First-principles data

DFT-r2SCAN gives TlRu₂Y₃ (P4/mmm, No. 123) a states at the Fermi level of 0.51 per eV per atom.
DFT-r2SCAN predicts that Ga₆InMg (Pmm2, No. 25) has a states at the Fermi level of 0.35 per eV per atom.
DFT-r2SCAN gives TiPdMnSe₄ (Cm, No. 8) a states at the Fermi level of 0.49 per eV per atom.
DFT-r2SCAN predicts that Ir₇La₄Ge₆ (Im3̄m, No. 229) has a states at the Fermi level of 0.43 per eV per atom.
r2SCAN+rVV10 gives PuPaTl₂Se₄ (P2/m, No. 10) a states at the Fermi level of 0.34 per eV per atom.
DFT-r2SCAN predicts that Zn₃CoSc₄ (P4/mmm, No. 123) has a states at the Fermi level of 0.59 per eV per atom.
DFT-r2SCAN gives Nb₂TaTi₄ (P1̄, No. 2) a states at the Fermi level of 1.42 per eV per atom.
DFT-r2SCAN gives L1₂-ordered AgPt₃ a states at the Fermi level of 0.81 per eV per atom.